Computed values

half-Heusler LuPtSb (share: 40) was studied in HSE06 with 40% exact exchange, where its band gap by HSE06 with 40% exact exchange equals 0.93 eV.

KNaBe2F6 (space group C2/c) was studied in r²SCAN, where its formation energy equals -3.36 eV/atom.